When Ti in place of one Ni atom in the top plane of the ferromagnetic Ni(100) surface is calculated with rev-vdW-DF2, the Δz of Ti from the topmost clean-surface atoms (positive outward) is 0.16 Å, the off-centre displacement of the titanium atom is 0.16 Å, the d_min(Ti–Ni) is 2.47 Å, the QTAIM charge of Ti is 1.20 e, the change in the slab's magnetic moment is -3.7 μB and the maximum host-atom displacement is 0.02 Å.